Simulation summary

Sn2GeTeSe2 [Pnma] / r2SCAN+rVV10 / ΔHf -0.31 eV atom⁻¹
ZnCuS₂ [I-42d, No. 122] / r²SCAN / reflectance contrast between polarisations at 633 nm 2 points / avg. imaginary dielectric constant from band-to-band transitions (800–2500 nm) 10.1 / spectrally averaged (700–1350 nm) volume-normalised absorption of a small nanosphere in water 37.7 μm² per μm³ / spectrally averaged (400–700 nm) volume-normalised absorption of a small nanosphere in water 10.1 μm² per μm³
ScHS [P63/mmc] / r²SCAN / computed minimum direct band gap 1.34 eV
Mo₃Zn₂O₈ [P6₃mc, No. 186], temperature: 300 / Boltzmann equation in r2SCAN+U / r2SCAN+U BTE lattice thermal conductivity κ_lat at room temperature, averaged over x, y and z 9.92 W/(m K) / smallest eigenvalue of the κ_lat tensor (r2SCAN+U, T = 300 K) 7.07 W/(m K) / r2SCAN+U anisotropy ratio (max/min) of the lattice thermal conductivity at room temperature 1.6 / average frequency-normalised phonon broadening at room temperature at the r2SCAN+U level 1.3 % / κC/(κP + κC) at room temperature (r2SCAN+U phonon BTE) 3.00 %